Calculated properties

compound	space group	experimental value	theory	ΔE_f [eV per atom]
Ga2MnSi3	#12	-	r2SCAN meta-GGA	-0.03
ZnSn2Sb2	P3m1	-	r²SCAN+rVV10	0.06
NiW	#141	-	r2SCAN meta-GGA	0.23
Ti5Si2O	#63	-	r2SCAN meta-GGA	-1.21
C14 Laves phase Fe2Nb	#194	formation enthalpy -11.1 kcal/mol (298 K)	r2SCAN meta-GGA	-0.02
TeO2 (tellurium(IV) oxide)	#14	TeO2 (P41212): formation enthalpy -77.1 kcal/mol (298 K)	r²SCAN+D4	-0.74
Ni4CoGeTe2	#166	-	r2SCAN meta-GGA	-0.14
CoLaB4	#55	-	r2SCAN meta-GGA	-0.39
WBe3N4	#121	-	r2SCAN meta-GGA	-0.96
CrAuF7	#2	-	r²SCAN+U+rVV10	-1.95
Ni3Ca6NaO12	#5	-	r²SCAN+U	-2.27
Co4MoHfMg2	#123	-	r2SCAN meta-GGA	-0.02
Ti(CO3)2 (titanium(IV) carbonate)	#14	-	r²SCAN+rVV10	-2.02
Ca6Sr3SiSb2N2	#164	-	r²SCAN+rVV10	-0.98
Fe2PdSb6	P21	-	r²SCAN+rVV10	-0.09
TiGa2ZnO6	#186	-	r2SCAN meta-GGA	-2.38